* hexagonal Ta₂ZrSiC₂ (P6₃mc, hexagonal), with the lattice vectors of ZrTa₂AlC₂: r2SCAN mean NN distance 2.332 Å, average of the 12 shortest interatomic distances from the Si site 3.016 Å
* tetragonal TiScP₂ (I4₁/amd, tetragonal), with the lattice vectors of ScHfP₂: r2SCAN mean NN distance 2.591 Å, average of the 6 shortest interatomic distances from the Ti site 2.611 Å
* orthorhombic ZrHgCu₂Se₂Te₂ (Fmm2, orthorhombic), (100) plane strained biaxially by +2%, remaining dimensions unchanged: r2SCAN mean NN distance 2.564 Å, shortest center-to-vertex distance in the Se coordination polyhedron 2.463 Å, maximum first-shell Se–neighbour separation r_max 2.802 Å
* In4BiSb3 (P-43m), +2.4% uniaxial strain along [001], other dimensions held: r2SCAN mean NN distance 2.878 Å, shortest center-to-vertex distance in the Bi coordination polyhedron 2.921 Å, maximum first-shell Bi–neighbour separation r_max 2.921 Å
* CaFe2O4-type In₂SrO₄, (010) plane strained biaxially by -3%, remaining dimensions unchanged: r2SCAN mean NN distance 2.179 Å, shortest center-to-vertex distance in the In coordination polyhedron 2.098 Å, maximum first-shell In–neighbour separation r_max 2.231 Å
* VSi2 (P6222), on the lattice of HfSi2: r2SCAN mean NN distance 2.671 Å, average of the 10 shortest interatomic distances from the V site 2.790 Å
* rhombohedral PbRu₂Cr (R3̄m, rhombohedral), with the lattice vectors of CrRu₂Sn: PBEsol mean NN distance 2.660 Å, average of the 8 shortest interatomic distances from the Pb site 2.663 Å
* rhombohedral Ga₅B₃P₈ (R3m, rhombohedral), with the lattice vectors of Ga₅B₃As₈: r2SCAN mean NN distance 2.220 Å, average distance from the P site to its first coordination shell 2.310 Å